Computed values

| compound | system | method | remark | result |
|---|---|---|---|---|
| wurtzite-type AlN with zinc substituted on 16.7% and silicon on 16.7% of the cation sites | (0001) thin film under +1% biaxial strain, one quasirandom Al$_{32}$Zn$_8$Si$_8$N$_{48}$ supercell, monodomain state | LDA | not checked against measurements | elastic constant C11 362 GPa; elastic constant C12 126 GPa; elastic constant C13 110 GPa; elastic constant C33 356 GPa; elastic constant C44 108 GPa |
| wurtzite AlN with Mg on 8.33% of the cation sites and Zr on 8.33% of the cation sites | (0001) film at -2% biaxial strain, one quasi-random Al40Mg4Zr4N48 cell, single domain | r2SCAN+rVV10 | not checked against measurements | elastic constant C11 383 GPa; elastic constant C12 167 GPa; elastic constant C13 120 GPa; elastic constant C33 358 GPa; elastic constant C44 96 GPa |
| antimony-doped wurtzite GaN (16.7% of cation sites) | stress-free, Ga$_{40}$Sb$_8$N$_{48}$ SQS supercell, one configuration, monodomain | r²SCAN | not checked against measurements; the gap is narrow, which makes responses unsure | elastic constant C11 286 GPa; elastic constant C12 104 GPa; elastic constant C13 92 GPa; elastic constant C33 305 GPa; elastic constant C44 78 GPa |
| Al-doped polar orthorhombic Hf$_{0.5}$Zr$_{0.5}$O$_2$ (Pca2₁) with Al on 6.25% of cation sites and charge-compensating vacancies on 1.56% of O sites | (111) thin film under 0% epitaxial strain, equal biaxial, one Hf$_{15}$Zr$_{15}$Al$_2$O$_{63}$ SQS supercell, single-domain, Cartesian 1 along the longest lattice vector of the polar cell, 3 along +P with fluorite as the zero of polarization | PBEsol | not checked against measurements | elastic constant C11 315 GPa; elastic constant C22 375 GPa; elastic constant C33 379 GPa; elastic constant C23 128 GPa; elastic constant C13 97 GPa; elastic constant C12 126 GPa |
| wurtzite-type AlN with boron substituted on 8.33% and lanthanum on 8.33% of the cation sites | stress-free, Al$_{40}$B$_4$La$_4$N$_{48}$ SQS supercell, one configuration, monodomain | PBEsol | not checked against measurements | elastic constant C11 285 GPa; elastic constant C12 116 GPa; elastic constant C13 115 GPa; elastic constant C33 303 GPa; elastic constant C44 86 GPa |
| polar orthorhombic (Pca2_1) Hf$_{0.5}$Zr$_{0.5}$O$_2$, Y on 6.25% of cation sites, Ti on 3.12% of cation sites, compensating O vacancies on 1.56% of O sites | unstressed, one Zr$_{15}$Hf$_{14}$Y$_2$TiO$_{63}$ special quasi-random structure, single-domain, long axis labelled 1, positive 3 along the polarization relative to the fluorite parent phase | r2SCAN+rVV10 | not checked against measurements | elastic constant C11 369 GPa; elastic constant C22 388 GPa; elastic constant C33 387 GPa; elastic constant C23 131 GPa; elastic constant C13 116 GPa; elastic constant C12 148 GPa |
| Hf$_{0.5}$Zr$_{0.5}$O$_2$ in the polar orthorhombic Pca2_1 phase | (011) thin film under -3% epitaxial strain, equal biaxial, one Hf$_{16}$Zr$_{16}$O$_{64}$ SQS supercell, single-domain, Cartesian 1 along the longest lattice vector of the polar cell, 3 along +P with fluorite as the zero of polarization | r²SCAN | not checked against measurements | elastic constant C11 461 GPa; elastic constant C22 451 GPa; elastic constant C33 421 GPa; elastic constant C23 153 GPa; elastic constant C13 150 GPa; elastic constant C12 191 GPa |
| hexagonal wurtzite AlN containing scandium on 41.7% of cation sites, arranged as whole columns along [0001] | unstrained single-domain Al$_{28}$Sc$_{20}$N$_{48}$ supercell | PBEsol | - | elastic constant C11 287 GPa; elastic constant C12 156 GPa; elastic constant C13 135 GPa; elastic constant C33 154 GPa; elastic constant C44 102 GPa |
| wurtzite-type AlN with calcium substituted on 8.33% and zirconium on 8.33% of the cation sites | (0001) thin film under 0% biaxial strain, one quasirandom Al$_{40}$Ca$_4$Zr$_4$N$_{48}$ supercell, monodomain state | LDA | not checked against measurements | elastic constant C11 321 GPa; elastic constant C12 143 GPa; elastic constant C13 123 GPa; elastic constant C33 274 GPa; elastic constant C44 95 GPa |
| Pca2₁ Hf$_{0.5}$Zr$_{0.5}$O$_2$ with 3.12% Al on cation sites and 1.56% F on anion sites | unstressed, one Zr$_{16}$Hf$_{15}$AlO$_{63}$F special quasi-random structure, single-domain, long axis labelled 1, positive 3 along the polarization relative to the fluorite parent phase | LDA | not checked against measurements | elastic constant C11 395 GPa; elastic constant C22 398 GPa; elastic constant C33 387 GPa; elastic constant C23 136 GPa; elastic constant C13 124 GPa; elastic constant C12 158 GPa |
| polar orthorhombic (Pca21) ZrO2 with Sc on 6.25% of the cation sites and V on 6.25% of the cation sites | stress-free, one quasi-random Zr28Sc2V2O64 cell, single domain, axis 1 the long one and 3 along the polarization as counted from fluorite | PBEsol | not checked against measurements | elastic constant C11 255 GPa; elastic constant C22 338 GPa; elastic constant C33 349 GPa; elastic constant C23 115 GPa; elastic constant C13 79 GPa; elastic constant C12 97 GPa |
| wurtzite AlN with C on 4.17% of the anion sites and O on 4.17% of the anion sites | stress-free, Al48C2N44O2 cell, single domain | r2SCAN+rVV10 | not checked against measurements | elastic constant C11 398 GPa; elastic constant C12 139 GPa; elastic constant C13 107 GPa; elastic constant C33 365 GPa; elastic constant C44 120 GPa |
| wurtzite GaN with Ca on 12.5% of the cation sites and Zr on 12.5% of the cation sites | stress-free, one quasi-random Ga36Ca6Zr6N48 cell, single domain | r²SCAN | not checked against measurements | elastic constant C11 265 GPa; elastic constant C12 127 GPa; elastic constant C13 107 GPa; elastic constant C33 243 GPa; elastic constant C44 73 GPa |
| Be-doped polar orthorhombic Hf$_{0.5}$Zr$_{0.5}$O$_2$ (Pca2₁) with Be on 3.12% of cation sites and charge-compensating vacancies on 1.56% of O sites | (111) thin film under -2% epitaxial strain, equal biaxial, one Zr$_{16}$Hf$_{15}$BeO$_{63}$ SQS supercell, single-domain, Cartesian 1 along the longest lattice vector of the polar cell, 3 along +P with fluorite as the zero of polarization | LDA | not checked against measurements | elastic constant C11 423 GPa; elastic constant C22 401 GPa; elastic constant C33 378 GPa; elastic constant C23 143 GPa; elastic constant C13 145 GPa; elastic constant C12 181 GPa |
| wurtzite AlN with Mg on 12.5% of the cation sites and Ti on 12.5% of the cation sites | stress-free, one quasi-random Al36Mg6Ti6N48 cell, single domain | r²SCAN | not checked against measurements | elastic constant C11 347 GPa; elastic constant C12 139 GPa; elastic constant C13 116 GPa; elastic constant C33 276 GPa; elastic constant C44 108 GPa |
| dysprosium-doped wurtzite GaN (16.7% of cation sites) | stress-free, Ga$_{40}$Dy$_8$N$_{48}$ SQS supercell, one configuration, monodomain | LDA | not checked against measurements | elastic constant C11 291 GPa; elastic constant C12 136 GPa; elastic constant C13 118 GPa; elastic constant C33 289 GPa; elastic constant C44 75 GPa |